Calculated properties

## hexagonal NbMoSe4 (space group P-6m2, #187)
PBE+D3(BJ) results
density of states within about 0.4 eV of the Fermi level: 0.394 states/eV per atom

## monoclinic MgCuZn2O4 (space group Pm, #6)
LDA results
remark: doubtful
density of states within about 0.4 eV of the Fermi level: 0.397 states/eV per atom
spin polarisation near the Fermi level: -40.21 %

## orthorhombic HfZrTi2Si8 (space group Amm2, #38), neutral point defect V_Si (site 6 of 6), cell size N_atoms = 36
r²SCAN+D3(BJ)-ATM+SOC results
density of states within about 0.4 eV of the Fermi level: 0.266 states/eV per atom

## orthorhombic PdSe2 (space group Pbca, #61)
LDA results
density of states within about 0.4 eV of the Fermi level: 0.570 states/eV per atom

## Heusler TiAlRu2, neutral point defect V_Al, cell size N_atoms = 32
SCAN results
remark: doubtful
density of states within about 0.4 eV of the Fermi level: 0.785 states/eV per atom

## L10 ZnPd
PBE results
density of states within about 0.4 eV of the Fermi level: 0.249 states/eV per atom

## VS2 (space group P63/mmc), neutral S vacancy, 24-atom cell
PBE+D3(BJ) results
density of states within about 0.4 eV of the Fermi level: 0.484 states/eV per atom
spin polarisation near the Fermi level: -10.33 %
net spin moment of the cell: 3.234 μB
largest spin moment on one atom: 0.731 μB

## NbWS3Te (space group P3m1), Bi substituting for Te, under +0.8% of biaxial strain in the (0001) plane (on the ordered crystal's own axes), 1 in 4
rev-vdW-DF2 results
remark: doubtful
density of states within about 0.4 eV of the Fermi level: 0.539 states/eV per atom

## rhombohedral ZnSiAs2 (space group R3m, #160)
r2SCAN results
density of states within about 0.4 eV of the Fermi level: 0.127 states/eV per atom

## hexagonal WC (space group P-6m2, #187), point defect P_C, +0.5% biaxial strain in the (0001) plane, 1/18 doping
rev-vdW-DF2 results
density of states within about 0.4 eV of the Fermi level: 0.137 states/eV per atom

## monoclinic Cu2GeSe3 (space group Cm, #8), point defect In_Ge, 1 out of 5
PBEsol results
density of states within about 0.4 eV of the Fermi level: 0.231 states/eV per atom

## ScInAlAs3 (space group P3m1), C substituting for As (next to 3 In and 3 Sc), 16.7% C
PBE results
density of states within about 0.4 eV of the Fermi level: 0.372 states/eV per atom

## (100) orthorhombic PdNiGe2 surface (space group Pmn21, #31), t_film = 5.3 Å
PBE+rVV10L results
density of states within about 0.4 eV of the Fermi level: 0.495 states/eV per atom

## MnP-type PdGe
LAK results
density of states within about 0.4 eV of the Fermi level: 0.247 states/eV per atom

## orthorhombic ordered Zr0.5Ti0.5Si2 (space group F222, #22), point defect Hf_Zr, Hf doping level: 16.7%
PBE results
density of states within about 0.4 eV of the Fermi level: 0.359 states/eV per atom

## rock-salt GeTe (space group Fm-3m, #225)
r2SCAN results
density of states within about 0.4 eV of the Fermi level: 0.155 states/eV per atom

## TaMoCN (space group P-6m2)
r2SCAN results
density of states within about 0.4 eV of the Fermi level: 0.412 states/eV per atom

## orthorhombic TiTaAl6 (space group Cmmm, #65)
PBEsol results
density of states within about 0.4 eV of the Fermi level: 0.315 states/eV per atom

## trigonal Ga3AlAs2Sb2 (space group P3m1, #156), neutral point defect V_Ga (next to 1 As and 3 Sb), cell size N_atoms = 32
LDA results
remark: doubtful
density of states within about 0.4 eV of the Fermi level: 0.198 states/eV per atom

## rhombohedral RuNi (space group R-3m, #166), neutral point defect V_Ru, cell size N_atoms = 32
r2SCAN results
density of states within about 0.4 eV of the Fermi level: 1.378 states/eV per atom

## ZrTaC2 (space group R-3m), neutral C vacancy, 28-atom cell
PBEsol results
density of states within about 0.4 eV of the Fermi level: 0.262 states/eV per atom

## orthorhombic Hf3Ni2Si3 (space group Cmcm, #63)
PBE results
density of states within about 0.4 eV of the Fermi level: 0.483 states/eV per atom

## C15 ScAl2, point defect Hf_Sc, 1 out of 8
r2SCAN results
density of states within about 0.4 eV of the Fermi level: 0.463 states/eV per atom

## Ni4GeSi3 (space group Amm2), Al substituting for Si (6-fold site), 8.33% Al
PBEsol results
density of states within about 0.4 eV of the Fermi level: 0.273 states/eV per atom